Compound  Symmetry  Method  Result
Ba3SSe2  P-3m1  evGW0@PBEsol  calculated band gap 3.49 eV
BiI2  C2/m  PET-OMAD-S+D3(BJ) (machine-learned potential)  shear modulus (Hill average) 9.49 GPa; Young's modulus (Hill average) 24.84 GPa; Poisson's ratio (Hill average) 0.309
Ti2ZrMoS8  P2/m  rVV10  energy of formation -1.28 eV/atom
BiBr3  R-3  LDA  shear modulus (Hill average) 6.59 GPa; Young's modulus (Hill average) 16.98 GPa; elastic constant C11 22.51 GPa; elastic constant C12 10.50 GPa; elastic constant C13 7.85 GPa